## Cs2NiO2 [I4/mmm, #139]
r2SCAN results
theoretical density: 4.51 g/cm³
E_hull (compound itself excluded from the hull): -52 meV atom⁻¹
E_coh per atom: 3.64 eV per atom

## MgPt2Cu [Fm-3m, #225]
PBE results
theoretical density: 13.48 g/cm³
E_hull (compound itself excluded from the hull): 35 meV atom⁻¹
E_coh per atom: 4.51 eV per atom
N(E_F): 0.21 per eV per atom

## Na2PtSe2 [Cmc21, #36]
HSE06 results
theoretical E_g: 1.82 eV

## B2H2S3 [P1, #1]
a learned potential, which relaxed it where DFT didn't results
MLFF-relaxed volume: 17.32 Å3/atom
ΔE_f (MLIP-only relaxation): -0.277 eV per atom
MLIP hull distance at the MLIP-optimized geometry: 151 meV atom⁻¹

## MoCoSi [Pnma, #62]
r2SCAN results
magnetization M: 0.30 μB per atom

## VOF2 [Cc, #9]
PBEsol results
bandwidth of the frontier d states: 5.12 eV
magnitude of the largest tight-binding hopping matrix element of the frontier d bands: 0.556 eV
electronic dimensionality from the connectivity of the dominant hopping integrals: 3
spread of the on-site energies of the frontier d orbitals: 3.03 eV

## Na2CrMn3As3 [C2/c]
r2SCAN results
magnetization M: 0.00 μB per atom

## Sr3Sc2P4 [C2/c, #15]
r2SCAN results
magnetization M: 0.00 μB per atom

## SrCu3O4 [P4/mmm, #123]
r2SCAN+rVV10 results
B_0: 104 GPa

## V12O29(O2) [Pm]
r2SCAN+U results
theoretical minimum direct energy gap: 1.49 eV

## Ba2ScAlTe2Se3 [Cmc21]
r2SCAN+rVV10 results
theoretical density: 4.99 g/cm³
E_hull (compound itself excluded from the hull): 59 meV atom⁻¹
E_coh per atom: 4.58 eV per atom

## ZnAl3TiN5 [P63mc, #186]
r2SCAN results
theoretical density: 4.19 g/cm³
E_hull (compound itself excluded from the hull): 24 meV atom⁻¹
E_coh per atom: 5.47 eV per atom